| compound | space group | system | functional | result |
|---|---|---|---|---|
| NbAg | P4/mmm | - | r2SCAN | density of electronic states g(E) within roughly 0.2 eV on either side of the Fermi level 0.895 states/eV per atom; mean Fermi velocity ⟨v_F⟩ 5.594 10⁵ m/s; relative total energy (Pmma phase taken as zero) -4.16 meV per atom |
| CoNiIn2 | P4/mmm | (001) biaxial strain, ε = -2.4% | r2SCAN | density of electronic states g(E) within roughly 0.2 eV on either side of the Fermi level 0.429 states/eV per atom; mean Fermi velocity ⟨v_F⟩ 6.007 10⁵ m/s; spin polarization around the Fermi energy -18.90 %; maximum site-projected spin moment 1.222 Bohr magnetons |
| NaSrTa2O6 | Cmmm | - | PBE | density of electronic states g(E) within roughly 0.2 eV on either side of the Fermi level 0.176 states/eV per atom |
| TaW | Pm-3m | - | PBE | density of electronic states g(E) within roughly 0.2 eV on either side of the Fermi level 0.731 states/eV per atom; mean Fermi velocity ⟨v_F⟩ 6.771 10⁵ m/s; G_VRH 71.60 GPa; polycrystalline Young's modulus (Hill) 195.9 GPa; elastic stiffness constant C11 358.3 GPa; elastic stiffness constant C12 191.7 GPa |